First-principles data

SOGGA gives neutral antisite Sb on the In sublattice (SbIn) (next to 3 P and 1 Sb) in In₅AlP₄Sb₂ in Pmm2 (pure-element reservoirs, 24-atom supercell) (remark: doubtful: it includes the strain energy of another functional's geometry) a formation energy of 1.66 eV. r2SCAN+SOC gives a neutral vacancy on the Nb sublattice (VNb) in NbRhAu in I4mm (27-site supercell) a density of states within about 0.4 eV of the Fermi level of 0.481 states/eV per atom. HSE06 gives a neutral Sc-on-Ni antisite in Sc4Ru2NiGa in R-3m (32-atom cell, from the pure elements) (remark: doubtful: it includes the strain energy of another functional's geometry) a formation energy of 1.95 eV. r²SCAN gives the Ta₃NbV(100) surface in C2/m (6.6 Å thick film) a mean distance to the nearest neighbour of 2.683 Å, a distance between the film's outermost nuclei of 5.186 Å and a shortest distance between two atoms of 2.630 Å.